compound & symmetry & functional & spin splitting between the valence band edges [eV] & opposite-spin conduction band edge above the CBM [eV] \\
\hline
Ce$_2$SiO$_4$Se & Pbcm, #57 & r2SCAN+U & 0.34 & 0.79 \\
Cu$_3$Mg$_3$(AsO$_4$)$_4$ & P2$_1$/c, #14 & r2SCAN+U & 0.09 & 0.13 \\
Sr2NiF7 & P21/c & r2SCAN+U & 0.58 & 1.48 \\
KGdBeF6 & P21/m & r²SCAN & 0.29 & 1.35 \\
Ba$_2$CaAmO$_6$ & P2$_1$/c, #14 & r²SCAN & 0.76 & 1.47 \\
Na$_4$NpO$_2$(CO$_3$)$_3$ & Cc, #9 & r2SCAN+U & 0.15 & 0.32 \\
Rb2KHgF6 & P-1 & r²SCAN & 0.16 & 3.89 \\
Fr$_2$V$_3$O$_8$ & P4bm, #100 & r2SCAN+U & 1.93 & 0.05 \\